DFT results

| Formula | Symmetry | Method | Mean phonon Γ/ω (r2SCAN+U, 300 K) [%] |
|---|---|---|---|
| Al2VO5 | Cmcm | Boltzmann equation in r2SCAN+U | 8.4 |